Ta2V3 (Fmmm) | r2SCAN+SOC | density of states within about 0.2 eV of the Fermi energy: 1.326 states/eV per atom
VMoIrAu (Pmmm), cell parameters taken from VMoIrRh | WC | density of states within about 0.2 eV of the Fermi energy: 0.735 states/eV per atom | mean Fermi speed: 3.699 10⁵ m/s
AgCuSb (F-43m) | rSCAN | density of states within about 0.2 eV of the Fermi energy: 0.330 states/eV per atom | mean Fermi speed: 10.18 10⁵ m/s
V5WC3 (P3m1) | PBEsol | density of states within about 0.2 eV of the Fermi energy: 0.529 states/eV per atom | Hill shear modulus: 132.6 GPa | Hill-averaged Young's modulus: 338.3 GPa | elastic stiffness coefficient c11: 494.9 GPa | elastic stiffness coefficient c12: 133.3 GPa | elastic stiffness coefficient c13: 133.9 GPa
Sr5Mg (P4/mmm), on the lattice of Ca5Mg | LDA | density of states within about 0.2 eV of the Fermi energy: 1.210 states/eV per atom
L12 VPt3, +3% [001] uniaxial strain, lateral dimensions fixed | HSE06 | density of states within about 0.2 eV of the Fermi energy: 0.458 states/eV per atom | spin polarization near the Fermi level: 52.21 % | maximum spin magnetic moment on a single atom: 1.963 Bohr magnetons | energy difference ΔE with respect to the unstrained lattice: 14.56 meV/atom | uniaxial tensile stress (negative in compression): 10.34 GPa [experiment: unstrained VPt3 (phase not stated): ordered moment = 1 μB (for V, 1.7 K, atomically ordered)]
NbWV2Ge2 (P4mm) | HSE06 | density of states within about 0.2 eV of the Fermi energy: 0.524 states/eV per atom
Hf2Ti2C3 (I4/mmm), on the lattice of Hf2Mo2C3 | r2SCAN | density of states within about 0.2 eV of the Fermi energy: 0.422 states/eV per atom